DFT results

At the HSE06 with spin–orbit coupling level, 2H-MoSeS (P63mc) shows an electrical conductivity per relaxation time σ/τ of the undoped material at 600 K of 1.9e-05 ×10¹⁸ per Ω m s.
At the HSE06 with spin–orbit coupling level, hexagonal Th-Ga compound ThGa2 (P6/mmm, #191) shows an electrical conductivity per relaxation time σ/τ of the undoped material at 300 K of 140 ×10¹⁸ per Ω m s, an electrical conductivity per relaxation time σ/τ of the undoped material at 600 K of 140 ×10¹⁸ per Ω m s and an electrical conductivity per relaxation time σ/τ of the undoped material at 900 K of 140 ×10¹⁸ per Ω m s.
At the HSE06 with spin–orbit coupling level, beta-Ca3N2 shows an intrinsic electrical conductivity in the a direction divided by the relaxation time at 900 K of 0.00034 ×10¹⁸ per Ω m s and a conductivity-to-relaxation-time ratio (undoped, c direction, 900 K) of 0.00054 ×10¹⁸ per Ω m s.
At the HSE06 with spin–orbit coupling level, AgCu2SbSe4 (I-42m) shows an electrical conductivity per relaxation time σ/τ of the undoped material at 300 K of 0.0052 ×10¹⁸ per Ω m s, an electrical conductivity per relaxation time σ/τ of the undoped material at 600 K of 0.19 ×10¹⁸ per Ω m s and an electrical conductivity per relaxation time σ/τ of the undoped material at 900 K of 0.78 ×10¹⁸ per Ω m s.